Calculated properties

With HSE06 on r2SCAN geometries, we obtain for an O atom (bonded to 1 Ga and 2 Zn at 1.80 to 1.95 Å) in amorphous InGaZnO4 (defect-free, quenched sample 2) (remark: such values missed their lab check; a learned potential made the glass) a ¹⁷O quadrupolar coupling constant C_Q of 5.17 MHz.

Calculations on an O atom (bonded to 3 In and 1 Zn; 3.76 Å from the defect) at an O vacancy holding one H (charge +1; as H on metal; the missing O was bonded to 2 In and 1 Ga; nearest metals Ga at 1.8 Å, In at 2.2 Å, In at 2.4 Å, Ga at 3.4 Å and Zn at 3.5 Å) in amorphous phase of In-Ga-Zn-O with 3:1:2 cation stoichiometry with DFT (r2SCAN) (remark: such values missed their lab check; a learned potential made the glass; the sign means little, as η is near 1) yield a ¹⁷O quadrupolar coupling constant C_Q of -1.59 MHz and an asymmetry parameter η of the electric field gradient tensor of 0.90.

Calculations on an O atom (bonded to 1 In and 3 Zn; 2.59 Å from the defect) at an O vacancy (charge 0; the missing O was bonded to 1 In and 3 Zn; nearest metals In at 1.5 Å, Zn at 1.7 Å, Zn at 2.4 Å, Zn at 2.4 Å and In at 3.4 Å) in amorphous In-Zn-O with In:Zn = 1:1 with LAK on r2SCAN geometries (remark: such values missed their lab check; a learned potential made the glass) yield a ¹⁷O quadrupolar coupling constant C_Q of -3.51 MHz.

Calculations on an O atom (bonded to 2 In and 1 Ga at 1.84 to 2.13 Å) in amorphous In-Ga-Zn oxide (In:Ga:Zn = 4:2:3) (defect-free, quenched sample 1) with DFT (r2SCAN) (remark: such values missed their lab check; a learned potential made the glass) yield a ¹⁷O quadrupolar coupling constant C_Q of 4.68 MHz and an asymmetry parameter η of the electric field gradient tensor of 0.37.